Relaxed structures from a DFT study of the aqueous equilibrium [CuBr(H2O)3] + Br⁻ ⇌ [CuBr2]⁻ + 3 H2O

They can include metastable forms and fragments. Learned potentials proposed many of the starting structures.

A dissolved species (2 Br and 1 Cu atoms, charge -1, singlet), relaxed in B3LYP-D4 in a continuum of water:
3
pbc="F F F"
Cu -0.002 -0.002 0.001
Br -1.779 1.149 -0.89
Br 1.781 -1.147 0.889

A dissolved species with 12 outer waters (2 Br, 1 Cu, 24 H and 12 O atoms, charge -1, singlet), relaxed in B3LYP-D4 in a continuum of water:
39
pbc="F F F"
Cu -2.655 -1.783 0.289
Br -3.101 -1.911 -1.965
Br -2.251 -1.586 2.553
O 0.133 -2.662 -2.952
H 0.573 -3.024 -2.143
H -0.787 -2.495 -2.677
O -2.57 1.767 1.285
H -2.345 1.611 0.337
H -2.586 0.876 1.676
O -0.81 1.611 -3.966
H -1.461 1.255 -4.59
H -1.25 1.561 -3.086
O -1.781 1.249 -1.347
H -2.238 0.407 -1.533
H -0.867 0.973 -1.065
O 0.893 -1.559 1.046
H 1.508 -1.189 1.732
H 0.031 -1.642 1.495
O 1.362 -3.629 -0.679
H 2.318 -3.728 -0.808
H 1.265 -2.908 -0.01
O 2.42 -0.385 2.971
H 1.639 0.034 3.419
H 2.91 0.354 2.579
O 1.263 -0.159 -3.275
H 0.553 0.422 -3.63
H 0.858 -1.059 -3.225
O 0.747 0.562 -0.689
H 0.783 -0.238 -0.111
H 1.053 0.279 -1.588
O 0.14 0.63 4.074
H -0.035 1.456 3.546
H -0.524 -0.003 3.75
O -0.323 2.827 2.541
H -1.116 2.508 2.047
H 0.419 2.788 1.892
O 1.784 2.626 0.734
H 2.565 2.293 1.201
H 1.48 1.868 0.173

A dissolved species with 12 outer waters (2 Br, 1 Cu, 26 H and 13 O atoms, charge -1, singlet), relaxed in B3LYP-D4 in a continuum of water:
42
pbc="F F F"
Cu 0.396 -0.268 0.312
Br 0.328 -0.03 2.702
Br 0.459 1.138 -1.653
O 0.432 -2.32 -0.267
H -0.256 -2.86 0.203
H 0.24 -2.372 -1.236
O -0.383 3.31 2.119
H -0.174 2.418 2.458
H -1.061 3.137 1.425
O 3.209 -2.517 -0.489
H 2.248 -2.534 -0.283
H 3.438 -1.557 -0.477
O 3.3 1.547 1.741
H 2.578 1.042 2.159
H 2.832 2.313 1.326
O 2.851 -2.921 -3.18
H 3.428 -2.306 -3.657
H 3.069 -2.788 -2.22
O -2.167 2.51 0.11
H -1.494 2.121 -0.482
H -2.504 1.746 0.636
O -1.513 -3.692 1.013
H -1.377 -3.685 1.973
H -2.289 -3.094 0.857
O -4.207 3.712 -1.331
H -3.485 3.256 -0.838
H -4.536 3.047 -1.953
O 3.737 0.195 -0.63
H 2.949 0.483 -1.124
H 3.638 0.643 0.247
O -3.532 -1.97 0.412
H -4.418 -2.252 0.686
H -3.367 -1.127 0.899
O -2.897 0.378 1.726
H -2.028 0.223 2.151
H -3.493 0.629 2.45
O 1.834 3.526 0.482
H 1.53 2.981 -0.268
H 1.05 3.542 1.084
O 0.226 -2.106 -2.988
H 0.245 -1.133 -2.94
H 1.167 -2.365 -3.154
